Ga3AlAsP3 (space group #25) | PET-MAD-S 1.6 (machine-learned potential) | highest zone-centre vibration of the computed cell: 417.5 cm⁻¹
indium aluminum arsenide InAl2As3 (space group #31) | DFT-LDA | hole mass (harmonic mean over directions): 0.332 m_e